DFT results

| formula | case | method | remark | ¹H A-tensor principal component of least magnitude [MHz] | ¹H A-tensor principal component of second-largest magnitude [MHz] | largest-magnitude principal value of the ¹H hyperfine tensor [MHz] |
|---|---|---|---|---|---|---|
| h-BN | H at an interstitial site neighboring a substitutional Si impurity at the B site, at the measured lattice, charge +1, spin 1/2, about Cs symmetry, nucleus: H with 1 N at 1.03 Å, part of the defect, 2.24 Å from the atom with the most spin | DFT-HSE06 | this charge is never the stable one | 20.6 | 25.9 | 32.3 |